Zr3O2, (10-11)-oriented slab, t ≈ 12 Å, outermost Zr atoms replaced with Ti by DFT (PBEsol) => net magnetic moment 0.06 μB/atom
zinc-blende magnesium telluride by HSE06 hybrid DFT => lattice constant a 19.39 Å; vs expt.: a = 6.42 Å (zincblende)
Sc4FeRh3 in I4/mmm by r2SCAN+rVV10 => density of states within about 0.4 eV of the Fermi level 0.393 states/eV per atom
Ru2IrSi3 in P4/mmm by HSEsol => density of states within about 0.2 eV of the Fermi level 0.311 states/eV per atom
Mn5Fe2Ni3 in Cmmm, (110) surface, slab thickness = 6.9 Å by HSE06 hybrid DFT => net magnetic moment 2.80 μB/atom
ScTa8 in I4/mmm by HSE06 hybrid DFT => theoretical band gap 0.00 eV
Ga5AlPSb5 in P1, neutral Al-on-Sb antisite (site 3 of 5), 24-atom simulation cell, with respect to the elemental phases by PET-OMat-S (machine-learned potential) => formation energy 1.52 eV
PdTe5 in P2/m, Mn on the Pd site, sublattice concentration 1/4 by r2SCAN+rVV10 (remark: doubtful: it includes the strain energy of another functional's geometry) => substitution energy 0.04 eV